First-principles data

Q: What does HSE06 give for Zn incorporated on the Al sublattice in ordered Sc₀.₅In₀.₂₅Al₀.₂₅N (space group Cmmm) (1 out of 6)?
A: The substitution energy is 4.10 eV.

Task: estimate the PET-OMAD-S (machine-learned potential) result for a neutral In vacancy (6-fold site) in CsIn3 (space group F222) (24-atom cell, In-rich) (remark: doubtful: a label or description may not fit the structure that was computed).
Answer: formation enthalpy 0.65 eV

Q: What does r²SCAN give for a neutral Zn vacancy defect (site 3 of 3) in ordered Mg₀.₃₇₅Cd₀.₂₅Zn₀.₃₇₅O (space group Cm) (32-atom supercell)?
A: The net magnetic moment of the simulation cell (spin only) is 2 μ_B and the maximum local spin moment is 0.584 μ_B.

Task: estimate the HSE06 result for a (100) surface slab of AgAl₂Cu₄ (approximately 8 Å thick, indexed in the ordered unit cell, with Ni on the outermost Ag sites).
Answer: calculated bandgap 0.00 eV

Q: What does HSE06 give for Sr incorporated on the La sublattice in B₄Co₄La (space group P4₂/n) (1 out of 4)?
A: The substitution energy is 1.33 eV.

Q: What does optPBE-vdW give for Au5CuSn6 (space group P-31m)?
A: The average DOS within approximately ±0.4 eV of the Fermi level is 0.366 states/eV per atom.

Task: estimate the LDA result for the (110) surface of UNi2Sn (space group Fm-3m) (4.5 Å film).
Answer: average DOS within approximately ±0.2 eV of the Fermi level 2.071 states/eV per atom, spin polarisation of the electronic states near the Fermi level 57.41 % and maximum local spin moment 1.525 μ_B

Task: estimate the MN12-SX result for ordered In₀.₅Ga₀.₅AlSe₃ (space group Cm).
Answer: calculated bandgap 1.62 eV

Task: estimate the SCAN+rVV10 result for Cl₄Fe (space group Cmmm).
Answer: maximum local spin moment 3.312 μ_B

Q: What does SCAN+rVV10 give for Te incorporated on the P sublattice (site 2 of 3) in As₃In₇P₃Sb (space group Imm2) (1 out of 6) (remark: doubtful: it includes the strain energy of another functional's geometry)?
A: The substitution energy is 0.72 eV.

Task: estimate the PBEsol result for a (100)-oriented surface of CdMg₂S₂Se (space group Cmc2₁) (12.3 Å slab).
Answer: E_vac − E_CBM 3.70 eV

Task: estimate the r2SCAN+D3(BJ)-ATM result for neutral Sc on the Na site (site 2 of 2) in Cl₆LiNa₂Sc (space group R3) (40-atom supercell).
Answer: net magnetic moment of the simulation cell (spin only) 2 μ_B and maximum local spin moment 0.516 μ_B

Task: estimate the r²SCAN result for HfLaO₁₄Y₃Zr₃ (space group R3̄m).
Answer: E_form -3.87 eV/atom

Task: estimate the HSE06 result for a neutral O vacancy defect (site 3 of 3) in Ni₂O₇P₂ (space group C2/m) (33-atom supercell) (remark: not the ground state).
Answer: avg. 1NN radial relaxation around the defect (+ outward, − inward) 0.043 Å and maximum displacement of a host atom from its unrelaxed position 0.815 Å

Q: What does mBEEF give for Zr incorporated on the Sc sublattice in Cr₄ScTa (space group F4̄3m) (1 out of 4)?
A: The average DOS within approximately ±0.4 eV of the Fermi level is 0.641 states/eV per atom.

Q: What does r²SCAN give for a (112̄0)-oriented surface of Al₄As₄SeZn (space group R3m) (8.0 Å slab)?
A: The calculated bandgap is 1.64 eV.

Q: What does HISS give for a (110) surface slab of In₂Te (thickness ~12 Å, Ag replacing the outermost In atoms)?
A: The calculated bandgap is 0.00 eV.

Task: estimate the HSE06 result for a (100)-oriented surface of MnPt₂Sc (space group I4/mmm) (6.1 Å slab).
Answer: magnetic moment per atom 1.14 Bohr magnetons per atom

Task: estimate the LDA result for ScTaC2 (space group Pmmn).
Answer: E_form -0.77 eV/atom

Task: estimate the MACE-MPA-0 (machine-learned potential) result for the (100) surface of CsPbCl2Br (space group P4/mbm) (7.7 Å film).
Answer: surface energy per unit area 0.11 J/m^2

Task: estimate the HSEsol+SOC result for the (001) surface of K2MoO2S2 (space group C2/c) (4.1 Å film).
Answer: calculated lowest direct bandgap 3.562 eV

Task: estimate the HSEsol result for Ga₂Ge₂Y₃ (space group C2/m).
Answer: calculated bandgap 0.00 eV

Q: What does r²SCAN give for Cu incorporated on the Zn sublattice (site 1 of 3) in Ni₃TiZn₂ (space group P3̄m1) (1 out of 12)?
A: The average DOS within approximately ±0.4 eV of the Fermi level is 0.662 states/eV per atom.

Task: estimate the vdW-DF3-opt1 result for the (100) surface of BaCuAlSi2 (space group I-4m2) (8.7 Å film).
Answer: work function Φ 3.47 eV

Task: estimate the HSE06 result for V substituting for Zr in ZrSiO4 (space group I41/amd) (1 in 8).
Answer: calculated widest gap in the density of states around EF 3.551 eV, calculated energy gap between occupied and unoccupied states 3.551 eV, net magnetic moment of the simulation cell (spin only) 1 μ_B and maximum local spin moment 0.963 μ_B
When undoped ZrSiO4 (body-centred tetragonal, I41/amd) is measured, the band gap is 6.5 eV (approximate experimental value).

Q: What does HSE12 give for a (110)-oriented surface of AgPd₂Sn (space group Fm3̄m) (9.0 Å slab)?
A: The average DOS within approximately ±0.2 eV of the Fermi level is 0.303 states/eV per atom.

Task: estimate the MACE-MPA-0 (machine-learned potential) result for Cr3Si-type PtTa₃.
Answer: E_form -0.45 eV/atom

Task: estimate the r²SCAN result for the (100) surface of FeNi4Al (space group C2/m) (3.8 Å film).
Answer: work function Φ 4.22 eV

Task: estimate the PET-OMat-S (machine-learned potential) result for ZnCd3Si4As8 (space group C2).
Answer: G_Hill 32.51 GPa, E_VRH 82.54 GPa, highest Gamma-point phonon wavenumber of the calculated cell 379.2 cm⁻¹, ΔH_mix relative to ZnSiAs₂ (I4̄2d) and CdSiAs₂ (I4̄2d) 8.265 meV per atom, νH 0.270 and polycrystalline longitudinal sound velocity 4.642 km/s

Q: What does PBEsol give for a (010)-oriented surface of Co₂CuRu₃ (space group Amm2) (3.9 Å slab)?
A: The calculated bandgap is 0.00 eV.

Q: What does LDA give for MgMn2Pd5 (space group C2/m)?
A: The average DOS within approximately ±0.4 eV of the Fermi level is 0.472 states/eV per atom and the maximum local spin moment is 3.597 μ_B.

Task: estimate the HSE06 result for a neutral H interstitial in CdPb₃S₅Sn (space group Cm) (vs. pure elements, 30 atoms/cell) (remark: doubtful: it includes the strain energy of another functional's geometry).
Answer: formation enthalpy 1.48 eV